DFT (PBE) gives tetragonal silver aluminum telluride [I-42d, #122] a bulk elastic modulus of 51 GPa.